Calculated properties

MACE-MPA-0 (machine-learned potential) run on Sc2FeCo (P4/mmm, tetragonal) finished: formation energy = -0.19 eV per atom